Calculations on the reaction RuO(tmm)* → Ru(tmm)* + O* on Ru(0001) (tmm: trimethylenemethane) with optB88-vdW//rev-vdW-DF2 (remark: the same calculation in rev-vdW-DF2 missed its lab check; the saddle has no imaginary mode on a rigid slab) yield an activation barrier from the adsorbed reactant of 0.39 eV. With RPBE//rev-vdW-DF2, we obtain for the reaction MoCp(CO)2(NO)* → MoCp(CO)2* + NO* on Mo(321) (remark: it probably has a faster way to split; only an estimate, as no saddle converged) an activation barrier from the adsorbed reactant of 0.50 eV and an energy of the transition state relative to the gas-phase reactant of -2.78 eV.